First-principles data

Within DD-RSH-CAM, the point defect N_i in Al8SbAs7 in F-43m, no. 216 (an ordered alloy) is found to have a nearest-neighbour distance d_NN of N (neighbour: As), charge +1 of 1.80 Å, a nearest-neighbour distance d_NN of N (neighbour: Al), charge 0 of 1.80 Å, a nearest-neighbour distance d_NN of N (neighbour: Al), charge -1 of 1.78 Å, a nearest-neighbour distance d_NN of N (neighbour: Al), charge -2 of 1.86 Å and a nearest-neighbour distance d_NN of N (neighbour: Al), charge -3 of 1.89 Å.